Simulation summary

MeNH2 adsorbed on β-Si3N4(0001) with 6.0 NH2 and 6.0 NH per nm², undissociated, 0.67 molecules/nm² by RPA+rSE@PBEsol//r²SCAN+rVV10 (remark: not checked against measurements) => adsorption energy (negative if bound) -0.31 eV
GeH4 on clean Al(111), undissociated, 0.91 molecules/nm² by rev-vdW-DF2 (remark: the same calculation in r2SCAN+rVV10 missed its lab check) => adsorption energy (negative if bound) -0.21 eV
Ni(PF3)4 adsorbed on (111)-oriented NiSi with Ni/Si termination after predeposition of 2.6 Si atoms/nm², 1.54 nm² of surface per periodic cell by rev-vdW-DF2 (remark: this method missed its lab check on clean surfaces) => adsorption energy E_ads (negative = bound) -0.54 eV, ΔΔE_ads vs. clean surface (positive = weaker binding) 0.00 eV
HNMe2 adsorbed on hydroxylated rutile SnO2(110), with 4.7 terminal OH and 4.7 bridging OH per nm², undissociated, 0.78 molecules/nm² by r²SCAN+rVV10 (remark: not checked against measurements; depends on the slab's thickness) => adsorption energy (negative if bound) -0.71 eV